Calculated properties

At the r2SCAN level, monoclinic SrNi3O6 [C2/m] (remark: the magnetic order is undecided) shows a magnetic moment of 0.2 Bohr magnetons per atom.
According to r²SCAN+U+rVV10, monoclinic TiMoBr2Cl4 [P2/c] has a magnetic moment of 0.0 Bohr magnetons per atom.
According to PBE, CaAl2Ge2 [P-3m1] has a magnetic moment of 0.0 Bohr magnetons per atom.
At the r2SCAN level, triclinic Na2Rh2F13 [P1] shows a magnetic moment of 0.0 Bohr magnetons per atom.
At the r2SCAN level, orthorhombic SrCaTiO4 [Cmcm] shows a magnetic moment of 0.0 Bohr magnetons per atom.
According to r2SCAN, cubic Ca3Fe2Si3O12 [Ia-3d] has a magnetic moment of 0.0 Bohr magnetons per atom.
According to r2SCAN, trigonal Li3Nb4S8 [P-3m1] has a magnetic moment of 0.0 Bohr magnetons per atom.
According to r2SCAN, La2Co3O2Se4 [P-4m2] has a magnetic moment of 0.0 Bohr magnetons per atom.
According to r²SCAN+rVV10, K4Te3 [P4/mmm] has a magnetic moment of 0.0 Bohr magnetons per atom.
According to r2SCAN, tetragonal Eu2Y2ON3 [P4/mmm] has a magnetic moment of 1.6 Bohr magnetons per atom.
According to r2SCAN, Co2MnO4 [Imma] (remark: the magnetic order is undecided) has a magnetic moment of 0.4 Bohr magnetons per atom. As measured, Co2MnO4 (spinel, Fd-3m) has a saturation moment per atom of 0.0057 μB.
At the PBE level, KLi2FeO4 [I-42m] shows a magnetic moment of 0.4 Bohr magnetons per atom.
At the HSE06 level, rhombohedral MnTcO3 [R3c] shows a magnetic moment of 0.0 Bohr magnetons per atom.
At the r2SCAN level, LiTl2CuS2 [P-4m2] shows a magnetic moment of 0.0 Bohr magnetons per atom.
According to r²SCAN+U, trigonal CaMn2F6 [P-3m1] has a magnetic moment of 0.0 Bohr magnetons per atom.
According to r2SCAN, Ir3Sn [I4/mmm] has a magnetic moment of 0.0 Bohr magnetons per atom.
At the PBE level, KZn4P3 [R-3m] shows a magnetic moment of 0.0 Bohr magnetons per atom.
At the r2SCAN level, monoclinic Sc3NiCuSi [P21/m] shows a magnetic moment of 0.0 Bohr magnetons per atom.
According to r2SCAN, GdAlSi2 [P-3m1] has a magnetic moment of 0.0 Bohr magnetons per atom.
According to PBE, orthorhombic K2CuAlP2 [Ibam] has a magnetic moment of 0.0 Bohr magnetons per atom.
According to r2SCAN, RbCuF3 [Pm-3m] has a magnetic moment of 0.2 Bohr magnetons per atom.
At the r²SCAN+U level, triclinic lithium gadolinium tungstate (LiGdW2O8) [P-1] (remark: the magnetic order is undecided) shows a magnetic moment of 0.6 Bohr magnetons per atom.
At the r2SCAN level, tetragonal Ni2PdF6 [P42/mnm] shows a magnetic moment of 0.0 Bohr magnetons per atom.
According to PBE+U, trigonal NaV2F6 [P312] (remark: the magnetic order is undecided) has a magnetic moment of 0.6 Bohr magnetons per atom.
At the r2SCAN level, hexagonal ScV6Ge4As2 [P6/mmm] shows a magnetic moment of 0.0 Bohr magnetons per atom.
According to r2SCAN, tetragonal thallium gallium diselenide (TlGaSe2) [I-4m2] has a magnetic moment of 0.0 Bohr magnetons per atom.
According to r²SCAN+rVV10, rhombohedral RbNdTe2 [R-3m] (remark: 4f moments left out) has a magnetic moment of 0.0 Bohr magnetons per atom.
At the r²SCAN+U level, monoclinic CaMnO(AsO4) [C2/c] shows a magnetic moment of 0.0 Bohr magnetons per atom.
According to r2SCAN, RbH2PO4 [P2/m] has a magnetic moment of 0.0 Bohr magnetons per atom.
According to PBE, cubic magnesium hexafluorotitanate (MgTiF6) [Fm-3m] has a magnetic moment of 0.0 Bohr magnetons per atom.
At the r2SCAN level, trigonal NaLaMgSb2 [P3m1] shows a magnetic moment of 0.0 Bohr magnetons per atom.
At the r²SCAN+U level, trigonal NiAs2O6 [P-31m] shows a magnetic moment of 0.0 Bohr magnetons per atom.